Calculated properties

We ran r²SCAN on a missing oxygen atom adjacent to chlorine replacing oxygen in baddeleyite (zirconium dioxide) (charge -1, on the O site with 3 Zr at 2.05 to 2.16 Å, atom: Zr with 5 O at 2.13 to 2.34 Å and 1 Cl at 2.43 Å, 2.1 Å from the defect) and found that its net Bader charge on Zr in the ground state is 1.85 e and its Δq$_{Bader}$(Zr) relative to the pristine bulk is -0.81 e.